DFT results

compound & symmetry & system & functional & result \\
\hline
GaIrFe2 & F-43m, cubic & - & r2SCAN+DMFT at 600 K with a fixed double counting & resistivity's change with a tenth of the assumed scattering rate 1 %; paramagnet's power factor at 600 K by DMFT 0.9 μW/(cm K²); paramagnet's electronic thermal conductivity at 600 K by DMFT 9.6 W/(m K) \\
L21 AlMnCo2 & - & - & r2SCAN+DMFT at 600 K with a fixed double counting & resistivity's change with a tenth of the assumed scattering rate 12 %; paramagnet's power factor at 600 K by DMFT 0.3 μW/(cm K²); paramagnet's electronic thermal conductivity at 600 K by DMFT 7.6 W/(m K) \\
Ni4Fe5 & I4/mmm, tetragonal & - & r2SCAN+DMFT at 600 K with a fixed double counting & resistivity's change with a tenth of the assumed scattering rate 4 %; paramagnet's electronic thermal conductivity at 600 K by DMFT 17.1 W/(m K) \\
ThSc2Co9 & R-3m & - & r2SCAN+DMFT at 600 K with a fixed double counting & resistivity's change with a tenth of the assumed scattering rate 53 % \\
C14 Laves phase NbFe2 & P63/mmc & - & r2SCAN+DMFT at 600 K with a fixed double counting & resistivity's change with a tenth of the assumed scattering rate 43 %; paramagnet's electronic thermal conductivity at 600 K by DMFT 19.7 W/(m K) \\
CoNd5Te2 & Pbam, orthorhombic & - & r2SCAN+DMFT at 600 K with a fixed double counting & resistivity's change with a tenth of the assumed scattering rate 86 % \\
Fe3Si & Pm-3m & - & r2SCAN+DMFT at 600 K with a fixed double counting & resistivity's change with a tenth of the assumed scattering rate 11 %; electrons' thermal conductivity at 600 K by DMFT 15.3 W/(m K) \\
GaCo4Mn3 & I4/mmm, tetragonal & j: 0.62, double counting: fixed, bands: r2scan, kelvin: 600 & r2SCAN+DMFT at 600 K with J = 0.62 eV and a fixed double counting & resistivity's change with a tenth of the assumed scattering rate 4 %; paramagnet's power factor at 600 K by DMFT 0.0 μW/(cm K²); paramagnet's electronic thermal conductivity at 600 K by DMFT 10.7 W/(m K) \\
diiron silicide & P-3m1, trigonal & j: 1.3, double counting: fixed, bands: r2scan, kelvin: 600 & r2SCAN+DMFT at 600 K with J = 1.3 eV and a fixed double counting & resistivity's change with a tenth of the assumed scattering rate 4 %; paramagnet's power factor at 600 K by DMFT 0.4 μW/(cm K²); paramagnet's electronic thermal conductivity at 600 K by DMFT 6.0 W/(m K) \\
ZrCoSi & Pnma & - & r2SCAN+DMFT at 600 K with a fixed double counting & resistivity's change with a tenth of the assumed scattering rate 84 % \\
Ni4Mn & Cmmm, orthorhombic & double counting: fixed, bands: r2scan, kelvin: 600 & r2SCAN+DMFT at 600 K with a fixed double counting & resistivity's change with a tenth of the assumed scattering rate 25 %; paramagnet's power factor at 600 K by DMFT 2.7 μW/(cm K²); paramagnet's electronic thermal conductivity at 600 K by DMFT 24.9 W/(m K) \\
Ga2Fe8Si & C2/m, monoclinic & - & r2SCAN+DMFT at 600 K with a fixed double counting & resistivity's change with a tenth of the assumed scattering rate 2 %; paramagnet's power factor at 600 K by DMFT 0.3 μW/(cm K²); paramagnet's electronic thermal conductivity at 600 K by DMFT 10.0 W/(m K) \\
MnFe2Ge3 & Cmmm & - & r2SCAN+DMFT at 600 K with a fixed double counting & resistivity's change with a tenth of the assumed scattering rate 14 %; paramagnet's power factor at 600 K by DMFT 0.1 μW/(cm K²); electrons' thermal conductivity at 600 K by DMFT 11.58 W/(m K) \\
RuAgO4 & I41/a, tetragonal & - & r2SCAN+DMFT at 600 K & resistivity's change with a tenth of the assumed scattering rate 78 % \\
Fe3Ni2 & P4/mmm & - & r2SCAN+DMFT at 600 K with a fixed double counting & resistivity's change with a tenth of the assumed scattering rate 8 %; paramagnet's power factor at 600 K by DMFT 0.2 μW/(cm K²); paramagnet's electronic thermal conductivity at 600 K by DMFT 18.8 W/(m K) \\
Fe2CoAl & Immm & - & r2SCAN+DMFT at 600 K with a fixed double counting & resistivity's change with a tenth of the assumed scattering rate 6 %; paramagnet's power factor at 600 K by DMFT 0.2 μW/(cm K²); paramagnet's electronic thermal conductivity at 600 K by DMFT 11.7 W/(m K) \\